First-principles data

NbScS₄ in No. 13 by PBEsol -> theoretical Eg 0.37 eV
Mo4Se7S in Cm, on the lattice of Zr4Se7S by r2SCAN+rVV10 -> theoretical Eg 0.00 eV
CdNaAsO₄ in No. 82 by HSE06 -> theoretical Eg 4.17 eV
YN in No. 194, +3% [11̄00]/[112̄0] shear strain by DD-r2SCANH -> theoretical Eg 1.95 eV [expt.: unstrained YN (Fm-3m): band gap = 1.5 eV]
K₄OBr₂ in No. 139 by rSCAN -> theoretical Eg 1.37 eV
4H-GeC in No. 186 by M05 -> theoretical Eg 4.05 eV
NiIr₄ in No. 166, (0001) biaxial strain, ε = -3% by r2SCAN -> theoretical Eg 0.00 eV
AuLaSe₂ in No. 58 by r2SCAN -> theoretical Eg 1.89 eV
Ca3Pb6BiSb2 in C2/m, on the lattice of Ca3In6BiSb2 by HISS -> theoretical Eg 0.00 eV
Al₂BiLaO₆ in No. 44, ε = +3% along [100], all other strain components zero by LAK -> theoretical Eg 4.35 eV
NbTa₂Ge₆ in No. 21 by r2SCAN+rVV10 -> theoretical Eg 0.00 eV
wurtzite AlN in P63mc, -3.6% biaxial strain in the (10-10) plane by TPSSh -> theoretical Eg 5.29 eV [expt.: unstrained AlN (P63mc): band gap = 6.1 eV]
CdAuNi₂ in No. 123, +0.5% uniaxial deformation along [100] by r2SCAN -> theoretical Eg 0.00 eV
AuCaBaSb in No. 216 by HSE06 -> theoretical Eg 0.82 eV
KRb₂CsH₄ in No. 123 by rev-vdW-DF2 -> theoretical Eg 1.70 eV
W4Mo in Fmmm, +0.8% uniaxial strain along [010] by HSE06 -> theoretical Eg 0.00 eV